Calculated properties

amorphous 1:3:6 indium-gallium-zinc oxide, O atom (bonded to 2 In and 1 Zn; 3.04 Å from the defect) at an O vacancy holding one H (charge -1; as H on metal; the missing O was bonded to 2 Ga and 2 Zn; nearest metals Ga at 1.3 Å, Zn at 1.8 Å, Zn at 2.0 Å, Zn at 3.1 Å and Ga at 3.6 Å) | DFT (r2SCAN) (remark: not checked against measurements; a learned potential made the glass; metals trap two of the electrons, and in HSE06 such forms are almost never as stable as charge +1; includes a lasting rearrangement of the glass; without the cell's charged background, about 0.2 eV higher per unit of positive charge; with the core hole its sign may differ) | initial-state O 1s binding energy relative to the average for oxygen in the defect-free film: 0.34 eV | O 1s binding energy shift in the initial-state approximation, relative to the same atom without the defect: 0.10 eV
low-density a-InGaZnO4 model with ρ = 5.53 g·cm⁻³, O atom (bonded to 1 In and 2 Ga; 2.75 Å from the defect) at an O vacancy holding one H (charge -1; as H on metal; the missing O was bonded to 2 In and 1 Ga; nearest metals In at 1.9 Å, Ga at 1.9 Å, In at 2.1 Å, Zn at 3.9 Å and Zn at 3.9 Å) | DFT (r2SCAN) (remark: not checked against measurements; a learned potential made the glass; metals trap two of the electrons, and in HSE06 such forms are almost never as stable as charge +1; without the cell's charged background, about 0.2 eV higher per unit of positive charge; with the core hole its sign may differ) | initial-state O 1s binding energy relative to the average for oxygen in the defect-free film: -0.11 eV | O 1s binding energy shift in the initial-state approximation, relative to the same atom without the defect: -0.24 eV
amorphous In-Ga oxide (In:Ga = 1:1), O atom (bonded to 2 In and 1 Ga; 3.98 Å from the defect) at interstitial H (charge -1; as H on metal; nearest metals Ga at 1.6 Å, Ga at 2.5 Å, Ga at 2.5 Å, In at 2.9 Å and Ga at 3.2 Å) | DFT (r2SCAN) (remark: not checked against measurements; a learned potential made the glass; usually not the lowest form at this charge; without the cell's charged background, about 0.2 eV higher per unit of positive charge; with the core hole its sign may differ) | initial-state O 1s binding energy relative to the average for oxygen in the defect-free film: -0.20 eV | O 1s binding energy shift in the initial-state approximation, relative to the same atom without the defect: 0.04 eV
amorphous-phase Ga2O3, O atom (bonded to 3 Ga; 3.27 Å from the defect) at interstitial H (charge +1; as a hydroxyl; nearest metals Ga at 2.4 Å, Ga at 2.4 Å, Ga at 2.7 Å, Ga at 2.7 Å and Ga at 2.7 Å) | DFT (r2SCAN) (remark: not checked against measurements; a learned potential made the glass; without the cell's charged background, about 0.2 eV higher per unit of positive charge; with the core hole its sign may differ) | initial-state O 1s binding energy relative to the average for oxygen in the defect-free film: 0.27 eV | O 1s binding energy shift in the initial-state approximation, relative to the same atom without the defect: 0.16 eV
amorphous 5:1:6 indium-gallium-zinc oxide, O atom (bonded to 2 In and 2 Zn; 3.37 Å from the defect) at interstitial H (charge -1; as a hydroxyl; nearest metals Zn at 2.3 Å, Zn at 2.4 Å, In at 2.7 Å, In at 2.7 Å and In at 3.1 Å) | DFT (r2SCAN) (remark: not checked against measurements; a learned potential made the glass; metals trap two of the electrons, and in HSE06 such forms are almost never as stable as charge +1; includes a lasting rearrangement of the glass; without the cell's charged background, about 0.2 eV higher per unit of positive charge; with the core hole its sign may differ) | initial-state O 1s binding energy relative to the average for oxygen in the defect-free film: -0.01 eV | O 1s binding energy shift in the initial-state approximation, relative to the same atom without the defect: -0.15 eV
amorphous 4:2:3 indium-gallium-zinc oxide, O atom (bonded to 2 In and 1 Zn; 2.76 Å from the defect) at an O vacancy holding two H (charge +2; as one H on metal and a hydroxyl; the missing O was bonded to 4 In; nearest metals In at 2.1 Å, In at 2.3 Å, In at 2.6 Å, In at 2.6 Å and In at 3.3 Å) | DFT (r2SCAN) (remark: not checked against measurements; a learned potential made the glass; without the cell's charged background, about 0.2 eV higher per unit of positive charge; with the core hole its sign may differ) | initial-state O 1s binding energy relative to the average for oxygen in the defect-free film: 0.00 eV | O 1s binding energy shift in the initial-state approximation, relative to the same atom without the defect: 0.64 eV
amorphous In-Ga-Zn oxide (In:Ga:Zn = 1:2:1), O atom (bonded to 3 In and 1 Ga; 3.02 Å from the defect) at interstitial H (charge +1; as a hydroxyl; nearest metals Ga at 2.4 Å, Zn at 2.7 Å, In at 2.7 Å, Ga at 2.8 Å and In at 3.0 Å) | DFT (r2SCAN) (remark: not checked against measurements; a learned potential made the glass; without the cell's charged background, about 0.2 eV higher per unit of positive charge; with the core hole its sign may differ) | initial-state O 1s binding energy relative to the average for oxygen in the defect-free film: -0.05 eV | O 1s binding energy shift in the initial-state approximation, relative to the same atom without the defect: 0.10 eV
Ga-Zn-O in the amorphous phase (Ga:Zn at. ratio 1:1), O atom (bonded to 2 Ga; 2.80 Å from the defect) at an O vacancy holding one H (charge -1; as H on metal; the missing O was bonded to 1 Ga and 3 Zn; nearest metals Ga at 1.5 Å, Zn at 1.7 Å, Zn at 1.8 Å, Zn at 2.0 Å and Ga at 3.3 Å) | DFT (r2SCAN) (remark: not checked against measurements; a learned potential made the glass; metals trap two of the electrons, and in HSE06 such forms are almost never as stable as charge +1; without the cell's charged background, about 0.2 eV higher per unit of positive charge; with the core hole its sign may differ) | initial-state O 1s binding energy relative to the average for oxygen in the defect-free film: -0.77 eV | O 1s binding energy shift in the initial-state approximation, relative to the same atom without the defect: -0.21 eV
amorphous 2:1:1 indium-gallium-zinc oxide, O atom (bonded to 1 In, 1 Ga and 1 Zn; 3.77 Å from the defect) at interstitial H (charge +1; as a hydroxyl; nearest metals Zn at 2.6 Å, In at 2.6 Å, In at 2.6 Å, Zn at 3.0 Å and Ga at 3.0 Å) | DFT (r2SCAN) (remark: not checked against measurements; a learned potential made the glass; without the cell's charged background, about 0.2 eV higher per unit of positive charge; with the core hole its sign may differ) | initial-state O 1s binding energy relative to the average for oxygen in the defect-free film: -0.01 eV | O 1s binding energy shift in the initial-state approximation, relative to the same atom without the defect: 0.37 eV
amorphous Ga-Zn oxide (Ga:Zn = 1:2), O atom (bonded to 1 Ga and 3 Zn; 3.62 Å from the defect) at an O vacancy (charge +2; the missing O was bonded to 4 Zn; nearest metals Zn at 2.2 Å, Zn at 2.6 Å, Zn at 3.0 Å, Ga at 3.1 Å and Zn at 3.2 Å) | DFT (r2SCAN) (remark: not checked against measurements; a learned potential made the glass; without the cell's charged background, about 0.2 eV higher per unit of positive charge; with the core hole its sign may differ) | initial-state O 1s binding energy relative to the average for oxygen in the defect-free film: 0.65 eV | O 1s binding energy shift in the initial-state approximation, relative to the same atom without the defect: -0.02 eV
In-Ga-O in the amorphous phase (In:Ga at. ratio 3:1), O atom (bonded to 4 In; 2.83 Å from the defect) at an O vacancy (charge 0; the missing O was bonded to 2 In and 1 Ga; nearest metals Ga at 1.6 Å, In at 2.0 Å, In at 2.6 Å, In at 2.9 Å and In at 3.7 Å) | DFT (r2SCAN) (remark: not checked against measurements; a learned potential made the glass; with the core hole its sign may differ) | initial-state O 1s binding energy relative to the average for oxygen in the defect-free film: 0.21 eV | O 1s binding energy shift in the initial-state approximation, relative to the same atom without the defect: 0.08 eV
amorphous In-Zn oxide (In:Zn = 1:5), O atom (neighbours Zn at 1.90 Å (which has 4 O), Zn at 1.92 Å (4 O), Zn at 1.96 Å (4 O), In at 2.22 Å (5 O)), defect-free, quenched sample 1 | DFT (r2SCAN) (remark: not checked against measurements; a learned potential made the glass) | initial-state O 1s binding energy relative to the average for oxygen in the defect-free film: 0.60 eV